Simulation summary

Within LDA, the (010) surface of ScTi2N2 in Immm (4.1 Å film) is found to have a WF of 3.27 eV.

Within PBEsol, a neutral O vacancy (site 7 of 8) in SiO2 in P1 (24-atom cell, Si-rich) is found to have a formation energy E_f of 1.42 eV.